Formula; Case; Method; Remark; Result
gas-phase EI fragmentation HfF2Cl2 + e⁻ → [HfFCl2]⁺ + F + 2e⁻; -; r2SCAN-D4//ωB97X-D3(BJ); not checked against measurements; thermochemical threshold energy at 0 K 14.75 eV
a-InGaZnO (In:Ga:Zn = 5:1:3); "Ga atom (with a share of the trapped electrons; neighbours O at 1.85, 1.89 and 1.90 Å; nearest metal In at 2.67 Å; 5.32 Å from the defect) at interstitial H (charge -1; as a hydroxyl; nearest metals Ga at 2.4 Å, In at 2.4 Å, In at 2.7 Å, Ga at 2.9 Å and In at 2.9 Å)"; r²SCAN; "a learned potential made the glass; the structure isn't a minimum in HSE06; metals trap two of the electrons, and in HSE06 such forms are almost never as stable as charge +1; includes a lasting rearrangement of the glass"; gain of s electrons in the atom's sphere (relative to the same atom without the defect) 0.08
wurtzite-type AlN with scandium substituted on 45.8% of the cation sites; zero stress, single Al26Sc22N48 SQS, homogeneous polarization switching via the nonpolar h-BN-like phase; r²SCAN; -; spontaneous polarization (half the charge switched along c) 97.1 μC/cm²
gas-phase reaction [LaEt3]2 → 2 LaEt3; -; a collision-limit estimate on ωB97M-V//PBE0-D3(BJ); not checked against measurements; "log10 of an upper bound on the high-pressure rate constant in s⁻¹ (200 °C) -3.1; log10 of an upper bound on the high-pressure rate constant in s⁻¹ (300 °C) 0.7; log10 of an upper bound on the high-pressure rate constant in s⁻¹ (400 °C) 3.4"
ligand-dissociation step Ir(cyclo[CCHCHCHCH])(C2H4)2* ⟶ Ir(C2H4)2* + cyclo[CCHCHCHCH]* at the Ir(111) surface; -; harmonic transition-state theory on RPBE//rev-vdW-DF2; "the saddle has no imaginary mode on a rigid slab; the saddle is mainly another motion than the bond's breaking"; "log10 of the forward rate constant in s⁻¹ (200 °C) 6.7; log10 of the forward rate constant in s⁻¹ (300 °C) 8.0; log10 of the forward rate constant in s⁻¹ (400 °C) 8.9; log10 of the backward rate constant in s⁻¹ (300 °C, per site at unit coverages) 10.9"
amorphous SiO2 slab terminated with OH at an areal density of 4.1 nm⁻²; etch step (*O)3SiF + MeOH(g) → (*O)2SiF(OCH3) + *OH (MeOH breaking the Si-O back bond), central Si with r(Si–F) = 1.58 Å and r(Si–O) = 1.60, 1.61, 1.63 Å before reaction, scissile bond 1.63 Å, A_cell = 1.45 nm²; rev-vdW-DF2//r2SCAN+rVV10; "r2SCAN+rVV10 missed its lab check on barriers; one patch of a glass that a learned potential made; one site of one small amorphous model; the reference surface relaxed to a lower form; the surface is metastable, as it has a lower form"; "activation barrier (from the adsorbed state) 1.36 eV; transition-state energy (relative to the separated reactants) 0.71 eV; reverse barrier 1.84 eV"
a 6-atom Ru cluster on bare θ-TaN(0001), ending in Ta; lowest form found, unreacted with the surface; RPBE; "the same calculation in r2SCAN+rVV10 missed its lab check; a larger cell may hold a lower, longer shape"; "energy to detach one atom as an isolated adatom -0.16 eV; energy to split into adsorbed clusters of 4 and 2 atoms -0.12 eV"
gas-phase dissociative electron attachment e⁻ + RhCp(CO)(PH3) → RhCp(PH3)⁻ + CO; -; r2SCAN-D4//ωB97X-D3(BJ); not checked against measurements; thermochemical threshold energy at 0 K 1.67 eV
amorphous TiO2 with 4.1 OH per nm²; "reaction [C4H9O3P]H* + MoCl5 → [C4H9O3P]MoCl4* + HCl at a full inhibitor layer of butylphosphonic acid (bound by BuPO3H2 + OH* → PC4H10O3* + H2O; 3.4 per nm²), 1.46 nm² cell"; optB88-vdW//r2SCAN+rVV10; "not checked against measurements; from a constrained structure, not a true saddle; one patch of a glass that a learned potential made; the products lie above the transition state"; transition-state energy (relative to the separated reactants) -0.44 eV
amorphous SiCN:H with a hydrogen content of 21 at.% (simulation cell Si46N32C26H28); one H2O molecule; transition-state theory on rev-vdW-DF2 on r2SCAN+rVV10 geometries; "not checked against measurements; the glass is a bond-switching model; for the intact gas, which may also react with the glass; may be too low, as a cell with no path isn't counted; uncertain by an order of magnitude or more; a real film may be far more permeable; in some cells a lower path may be missing"; "log10 of the permeability in mol/(m s Pa) (dilute gas, 200 °C, median over 4 cells) -28.6; log10 of the permeability in mol/(m s Pa) (dilute gas, 400 °C, median over 4 cells) -24.7"
HfO2:Mg (6.25 cat%) in the monoclinic P21/c phase with compensating V_O on 3.12% of sites; 0% biaxial strain relative to the polar phase's (001) plane, lowest-energy orientation for this phase, one Hf30Mg2O62 SQS cell; r2SCAN+rVV10; -; "mean Born effective charge of Mg 2.24 e; mean Born effective charge of Hf 5.06 e; mean Born effective charge of O -2.52 e"
CH3CH(CH3)NH(ads) → CH3CH(CH3)N(ads) + H(ads) on NiSi(111) with mixed Ni/Si termination; -; harmonic transition-state theory on r2SCAN+rVV10//rev-vdW-DF2; the same calculation in rev-vdW-DF2 missed its lab check on barriers; "log10 of the forward rate constant in s⁻¹ (200 °C) 6.0; log10 of the forward rate constant in s⁻¹ (300 °C) 7.2; log10 of the forward rate constant in s⁻¹ (400 °C) 8.0; log10 of the backward rate constant in s⁻¹ (300 °C, per site at unit coverages) 3.4"